{"compound": "Li2CdSnS4", "space_group": "No. 31", "method": "r2SCAN meta-GGA", "density [g/cm³]": 3.39, "energy above competing phases [meV/atom]": -11, "cohesive energy [eV/atom]": 3.43}
{"compound": "delafossite CuCoO2", "space_group": "R-3m", "method": "r2SCAN+U", "remark": "without LO-TO splitting", "top optical phonon [cm⁻¹]": 741}